Simulation summary

Crystal, Space group, System, Functional, Remark, Result
tungsten disulfide, -, "recoil event initiated on the tungsten sublattice, 2H polytype, bonded to 6 S, 150-atom cell at 0 K, at r2SCAN+rVV10's lattice, kicked along [0.69 0.31 -1 -0.51], 31° from pointing at a bonded neighbour, on a line that passes 1.2 Å from the S atom 2.1 Å ahead, one trajectory after a recoil of 17.2 eV", PBEsol on r²SCAN geometries, not checked against measurements, trajectory maximum of E_pot − E_pot(perfect crystal) 13.60 eV
silica, -, "recoil event initiated on the silicon sublattice, α-quartz structure, bonded to 4 O, 180-atom cell at 0 K, kicked along [0.27 -1 0.73 -0.64], 49° from pointing at a bonded neighbour, on a line that passes 1.2 Å from the O atom 3.3 Å ahead, one trajectory after a recoil of 35.7 eV", HSE06 on r²SCAN geometries, not checked against measurements, trajectory maximum of E_pot − E_pot(perfect crystal) 29.74 eV
gallium nitride, "P6_3mc, no. 186", "recoil event initiated on the gallium sublattice, wurtzite structure, bonded to 4 N, 192-atom cell at 0 K, kicked about 3° off [11-20], 33° from pointing at a bonded neighbour, on a line that passes 0.2 Å from the Ga atom 3.2 Å ahead, one trajectory after a recoil of 74 eV", r²SCAN molecular dynamics, the pseudopotentials are a few % off in the closest collision, potential energy relative to the perfect crystal at 5.51 fs 7.09 eV; potential energy relative to the perfect crystal at 7.94 fs 10.46 eV; potential energy relative to the perfect crystal at 11.37 fs 14.47 eV; potential energy relative to the perfect crystal at 17.04 fs 35.25 eV; potential energy relative to the perfect crystal at 25.77 fs 26.12 eV; potential energy relative to the perfect crystal at 38.92 fs 40.61 eV
antimony telluride, -, "recoil event initiated on the tellurium sublattice, tetradymite structure, bonded to 6 Sb, 140-atom cell at 0 K, at r2SCAN+rVV10's lattice, kicked along [0.09 0.91 -1 -0.23], 41° from pointing at a bonded neighbour, on a line that passes 0.9 Å from the Te atom 4.3 Å ahead, one trajectory after a recoil of 17.2 eV", r²SCAN molecular dynamics, -, potential energy relative to the perfect crystal at 80.01 fs 7.16 eV; potential energy relative to the perfect crystal at 119.78 fs 8.86 eV; potential energy relative to the perfect crystal at 180.48 fs 12.49 eV; potential energy relative to the perfect crystal at 262.98 fs 11.26 eV; potential energy relative to the perfect crystal at 397.98 fs 11.15 eV; potential energy relative to the perfect crystal at 592.98 fs 9.88 eV
tungsten diselenide, -, "recoil event initiated on the tungsten sublattice, 2H polytype, bonded to 6 Se, 150-atom cell at 0 K, at r2SCAN+rVV10's lattice, kicked about 3° off [0001], 48° from pointing at a bonded neighbour, on a line that passes 0.2 Å from the Se atom 4.9 Å ahead, one trajectory after a recoil of 17.2 eV", RPBE on r²SCAN geometries, not checked against measurements, trajectory maximum of E_pot − E_pot(perfect crystal) 14.01 eV
aluminum fluoride, -, "recoil event initiated on the aluminum sublattice, α-AlF3 structure, bonded to 6 F, 176-atom cell at 0 K, kicked along [1 -0.81 -0.19 0.09], 38° from pointing at a bonded neighbour, on a line that passes 1.0 Å from the F atom 3.4 Å ahead, one trajectory after a recoil of 42.8 eV", r²SCAN molecular dynamics, -, potential energy relative to the perfect crystal at 3.22 fs 4.31 eV; potential energy relative to the perfect crystal at 5.18 fs 9.84 eV; potential energy relative to the perfect crystal at 7.28 fs 11.51 eV; potential energy relative to the perfect crystal at 11.25 fs 10.86 eV; potential energy relative to the perfect crystal at 16.51 fs 17.64 eV; potential energy relative to the perfect crystal at 23.74 fs 19.13 eV